Computed values

Q: What does LAK on r2SCAN geometries give for a Zn atom (bonded to 4 O; 3.58 Å from the defect) at interstitial H (charge -1; as H on metal; nearest metals Zn at 1.8 Å, In at 2.0 Å, Zn at 2.1 Å, Ga at 3.1 Å and Ga at 3.4 Å) in amorphous InGaZnO4 (cooled at 3 K/ps) (remark: such values missed their lab check; a learned potential made the glass; usually not the lowest form at this charge; includes a lasting rearrangement of the glass)?
A: The QCC C_Q for Zn-67 is -22.6 MHz.